With PBEsol on HSE06 geometries, we obtain for an O vacancy (charge +2; 0.9 Å into the amorphous InGaZnO4 from the interface; nearest its centre are O at 2.2 Å, O at 2.2 Å and O at 2.2 Å) in a stack of a-HfO2/a-InGaZnO4 stack (remark: atoms' shifts narrowly missed their lab check; one small model of the interface; includes a wider rearrangement of the stack) a defect-induced initial-state O 1s CLS of a single atom at 3.4 Å from the centre of the defect of 0.55 eV, a defect-induced chemical shift of the indium 3d binding energy (initial state, one atom, lower-valued of 2 environments at 3.4 Å from the defect centre) of 0.19 eV, a change in In 3d binding energy on introducing the defect (initial-state model, single atom, higher in value of 2 kinds of site 3.4 Å from the defect centre) of 0.47 eV and a defect-induced initial-state O 1s CLS of a single atom at 3.5 Å from the centre of the defect of 0.22 eV.